Calculated properties

compound	symmetry	case	functional	remark	result
HfS2 under HfSSe (S-Hf-Se from the bottom), AbC CaB-stacked bilayer	-	sites lettered from the bottom, anions in capitals, strained to a common lattice	DFT-LDA	not checked against measurements	stacking energy relative to AbC AbC 67.81 meV per unit cell; interlayer distance between facing atomic planes 3.370 Å; electrostatic potential offset between vacuum plateaus (top minus bottom) -31.6 mV
3C-silicon carbide	F-43m	interstitial chromium (Cr_i), charge +1, 5 unpaired electrons, no free-carrier scattering, 1e20 defects/cm³, 300 K, relaxation-time approximation	r2SCAN + T-matrix and Boltzmann transport	this method missed its lab check on dopants that give free carriers; the defect's scattering is probably a little low; leaves out scattering by the defect's spin or reorientation; may not be converged in the phonon mesh	ν at 50% cumulative κL 2.0 THz; cutoff phonon mean free path for 50% accumulation of κ_lat 2800 nm
plasma-free ALD of Pt metal on Pt(111) by successive pulses of PtF6, CH3CH2I and H2	-	doses: 10 Pa for 2 s then 100 Pa for 10 s then 100 Pa for 10 s, with 5 s purges	a mean-field microkinetic model on r2SCAN+rVV10//rev-vdW-DF2 (worse than guessing on published processes)	this model missed its lab check; self-limited growth; the outcome rests on a by-product's vapour pressure, which is very unsure	net Pt atom uptake per ALD cycle at 200 °C 1.5 atoms/nm²
polar orthorhombic (Pca21) ZrO2 with Tm on 6.25% of the cation sites and compensating vacancies on 1.56% of the O sites	-	stress-free, one quasi-random Zr30Tm2O63 cell, lowest unconstrained path found for polarization reversal in 32 formula units	HSE06 on r2SCAN+rVV10 geometries	not checked against measurements	energy barrier to polarisation reversal, ΔEb 27.3 meV per formula unit